DFT results

Experiment gives PtGeSe (Pca21) a density of 10.52 g/cm³ (orthorhombic, X-ray density). At the r²SCAN+rVV10 level, PtGeSe (space group Pca21) shows a density of 10.43 g/cm³, an energy above competing phases of -199 meV/atom and a cohesive energy of 4.90 eV/atom. According to r2SCAN, CsCuMnF6 (space group C2/c) has a density of 4.33 g/cm³, an energy above competing phases of -2 meV/atom and a cohesive energy of 4.08 eV/atom. According to r²SCANh, Ti$_{7}$NbO$_{16}$ (space group Immm) has a density of 4.51 g/cm³ and an energy above competing phases of 20 meV/atom. At the r2SCAN level, Ga$_{7}$Sn$_{8}$OsF$_{40}$ (space group P-1) shows a density of 5.06 g/cm³, an energy above competing phases of 80 meV/atom and a cohesive energy of 4.17 eV/atom. At the r2SCAN level, La$_{4}$Au$_{2}$O (space group Fd-3m) shows a density of 8.88 g/cm³, an energy above competing phases of 44 meV/atom, a cohesive energy of 4.99 eV/atom and a states at Fermi level of 0.70 per eV per atom. At the r²SCAN+rVV10 level, BeSiSb$_{2}$ (space group I-42d) shows a density of 4.79 g/cm³ and a cohesive energy of 3.53 eV/atom. Measurements on TaSe2 (P63/mmc) find a density of 8.66 g/cm³ (2H). According to optB88-vdW, 2H-TaSe2 (space group P63/mmc) has a density of 8.22 g/cm³, an energy above competing phases of -61 meV/atom and a states at Fermi level of 0.95 per eV per atom. According to r2SCAN, Li$_{2}$AgSn (space group F-43m) has a density of 5.70 g/cm³, an energy above competing phases of -29 meV/atom, a cohesive energy of 2.68 eV/atom and a states at Fermi level of 0.26 per eV per atom. According to r²SCAN+rVV10, Sc$_{3}$RuC$_{4}$ (space group Immm) has a density of 5.16 g/cm³, an energy above competing phases of -99 meV/atom, a cohesive energy of 6.88 eV/atom and a states at Fermi level of 0.31 per eV per atom. According to r²SCAN+rVV10, Hf6Co23 (space group Fm-3m) has a density of 10.96 g/cm³, an energy above competing phases of -26 meV/atom, a cohesive energy of 5.56 eV/atom and a states at Fermi level of 0.70 per eV per atom. According to r2SCAN, MnPd7As2 (space group I4/mmm) has a density of 9.86 g/cm³, an energy above competing phases of 18 meV/atom, a cohesive energy of 4.17 eV/atom and a states at Fermi level of 0.37 per eV per atom. According to r2SCAN, Zn$_{6}$Ti$_{36}$BN$_{24}$ (space group Cm) (spin-paired calculation) has a density of 5.41 g/cm³, a cohesive energy of 5.94 eV/atom and a states at Fermi level of 0.38 per eV per atom. At the r²SCAN+rVV10 level, La4SnI5 (space group C2/m) shows a density of 5.47 g/cm³, an energy above competing phases of 24 meV/atom, a cohesive energy of 4.23 eV/atom and a states at Fermi level of 0.53 per eV per atom. According to r2SCAN, Zr4SiC2 (space group Cmcm) has a density of 6.11 g/cm³, an energy above competing phases of 58 meV/atom, a cohesive energy of 6.99 eV/atom and a states at Fermi level of 0.44 per eV per atom. According to r2SCAN, Tl2Nb3Se6 (space group P-62m) has a density of 7.12 g/cm³, an energy above competing phases of -20 meV/atom, a cohesive energy of 4.45 eV/atom and a states at Fermi level of 0.34 per eV per atom. At the r2SCAN level, CdIn$_{2}$GeN$_{4}$ (space group Pmn2$_{1}$) shows a density of 6.81 g/cm³, an energy above competing phases of -3 meV/atom and a cohesive energy of 3.72 eV/atom. According to PBEsol, BaPt (space group P6$_{3}$/mmc) has a density of 9.44 g/cm³, an energy above competing phases of -34 meV/atom and a states at Fermi level of 0.24 per eV per atom. According to r²SCAN+rVV10, TaWO$_{5}$ (space group C2/c) has a density of 8.77 g/cm³, an energy above competing phases of 89 meV/atom and a cohesive energy of 7.01 eV/atom. Measurements on Cu2GeS3 (low-temperature) find a density of 4.46 g/cm³. According to r2SCAN, copper germanium sulphide (Cu$_{2}$GeS$_{3}$) (space group Imm2) has a density of 4.45 g/cm³, an energy above competing phases of 12 meV/atom and a states at Fermi level of 0.05 per eV per atom. At the r2SCAN level, Ti$_{4}$NbIn$_{3}$ (space group P4/mmm) shows a density of 7.05 g/cm³, an energy above competing phases of -11 meV/atom, a cohesive energy of 4.29 eV/atom and a states at Fermi level of 0.42 per eV per atom. At the PBE0 level, Sr$_{24}$Ca$_{7}$MnO$_{32}$ (space group R3m) shows a density of 4.67 g/cm³ and an energy above competing phases of 39 meV/atom. According to r2SCAN, CeFe2Si2 (space group I4/mmm) has a density of 6.22 g/cm³, an energy above competing phases of -28 meV/atom, a cohesive energy of 5.04 eV/atom and a states at Fermi level of 0.53 per eV per atom. In the lab, SrICl (phase not stated) shows a density of 4.1 g/cm³ (Eu2+-doped). At the r²SCAN+rVV10 level, SrICl (space group Pnma) shows a density of 4.53 g/cm³, an energy above competing phases of -34 meV/atom and a cohesive energy of 4.04 eV/atom. At the r2SCAN level, NdCo2As2 (space group I4/mmm) shows a density of 8.29 g/cm³, an energy above competing phases of 65 meV/atom and a states at Fermi level of 0.38 per eV per atom. Measurements on SnBr4 (P21/c) find a density of 3.7 g/cm³ (298 K) and a cohesive energy of 2.28 eV per atom (heats of formation). At the r²SCAN+rVV10 level, stannic bromide (SnBr$_{4}$) (space group P2$_{1}$/c) shows a density of 4.11 g/cm³, an energy above competing phases of -156 meV/atom and a cohesive energy of 2.62 eV/atom. At the r²SCAN+rVV10 level, BaSb$_{2}$ (space group P2$_{1}$/m) shows a density of 5.97 g/cm³, an energy above competing phases of -8 meV/atom, a cohesive energy of 3.51 eV/atom and a states at Fermi level of 0.08 per eV per atom. At the PBEsol level, Tm$_{3}$Pd$_{8}$Sb$_{4}$ (space group Fm-3m) shows a density of 11.18 g/cm³, an energy above competing phases of 16 meV/atom and a states at Fermi level of 0.58 per eV per atom. At the r²SCAN+rVV10 level, HfP$_{2}$O$_{6}$F$_{2}$ (space group P-3m1) shows a density of 4.26 g/cm³, an energy above competing phases of -32 meV/atom and a cohesive energy of 5.98 eV/atom. As measured, SrZrO3 (Pnma) has a density of 5.48 g/cm³. At the r²SCAN+rVV10 level, orthorhombic strontium zirconium oxide (space group Pnma) shows a density of 5.47 g/cm³, an energy above competing phases of -41 meV/atom and a cohesive energy of 6.95 eV/atom. Experiment gives Ag2HgS2 (P21/c) a density of 7.85 g/cm³ (imiterite). At the r2SCAN level, imiterite Ag$_{2}$HgS$_{2}$ shows a density of 7.69 g/cm³, an energy above competing phases of 12 meV/atom and a cohesive energy of 2.59 eV/atom. At the r2SCAN level, GdPdZn (space group P-62m) shows a density of 9.18 g/cm³, an energy above competing phases of 11 meV/atom, a cohesive energy of 3.91 eV/atom and a states at Fermi level of 0.67 per eV per atom. At the r²SCAN+rVV10 level, Th$_{3}$IrTe$_{2}$ (space group C2/m) shows a density of 10.33 g/cm³, an energy above competing phases of -17 meV/atom, a cohesive energy of 6.57 eV/atom and a states at Fermi level of 0.44 per eV per atom.